Computed values

Pt₂CuGa [I4/mmm], (100) surface, 9.9 Å thick by PBEsol => surface energy 1.92 J/m²
Eu2PI [R-3m], (11-20) surface, 4.3 Å film by SevenNet-l3i5 (machine-learned potential) => surface energy 0.55 J/m²
Sc₃Zn₂In [P4/mmm], (101) surface, 9.5 Å thick by r2SCAN => surface energy 1.48 J/m²
CsLiMgS₂ [I-4m2], (100) surface, 8.3 Å thick by HSEsol (remark: doubtful: it includes the strain energy of another functional's geometry) => surface energy 0.48 J/m²
Ru₂Rh₃Pt₄ [C2/m], (100) surface, 10.9 Å thick by r2SCAN => surface energy 2.91 J/m²
TaCo₄Al₅ [P4/mmm], (101) surface, 11.1 Å thick by r2SCAN => surface energy 2.98 J/m²
magnesium silicide (Mg₂Si) [Pnma], (001) surface, 4.0 Å thick by HISS (remark: doubtful: it includes the strain energy of another functional's geometry) => surface energy 0.68 J/m²
HfAuIn [Cmcm], (001) surface, 8.4 Å thick by PBEsol => surface energy 1.43 J/m²
Ti₄Ir₂Co [R-3m], (10-11) surface, 10.9 Å thick by r2SCAN (remark: doubtful) => surface energy 2.25 J/m²
nickel monoboride (NiB) [I4₁/amd], (110) surface, 6.2 Å thick by PBEsol => surface energy 1.75 J/m²
AuCuIn [I4mm], (110) surface, 9.6 Å film by SevenNet-l3i5 (machine-learned potential) => surface energy 0.46 J/m²
Ru2CoCuAl4 [P4mm], (110) surface, 4.2 Å film by HSE06 (remark: doubtful: it includes the strain energy of another functional's geometry) => surface energy 2.05 J/m²